Calculated properties

crystal & space group & case & theory & change in relaxation volume upon pair formation [Å^3] & largest displacement among the host lattice atoms [Å] & Ru Bader charge [e] & nearest Ru–Cu separation [Å] & off-centre shift of ruthenium relative to its lattice site [Å] & P Bader charge [e] \\
\hline
Cu & Fm-3m & Ru-P pair (Ru on Cu's site and P on Cu's site), 108-site supercell, 3.63 Å apart, on lattice sites 3.57 Å apart, sharing 4 host neighbours & r²SCAN & 0.1 & 0.04 & -0.26 & 2.54 & 0.04 & -0.54 \\